Calculated properties

When hafnium zirconium titanium sulfide (HfZrTi2S8) (P2/m) (keeping the HfZrTi2Se8 lattice) is calculated with HSEsol, the computed smallest direct gap is 1.398 eV.

We ran rigid-ion Morse (force field) on barium calcium titanium oxide (Ba2CaTi3O9) (Amm2) (remark: doubtful) and found that its shear modulus (Hill average) is 88.72 GPa, its Young's modulus (Hill average) is 226.0 GPa, its Poisson's ratio (Hill average) is 0.274, its longitudinal speed of sound in a polycrystal is 7.262 km/s, its transverse speed of sound in a polycrystal is 4.054 km/s and its elastic Debye temperature is 581.3 K.

We ran SevenNet-0 (machine-learned potential) on ordered Mg0.5Zn0.5O (Cm) and found that its volume is 12.3 Å³/atom.

When HfSSe (P3m1) is calculated with LDA, the computed smallest direct gap is 1.449 eV.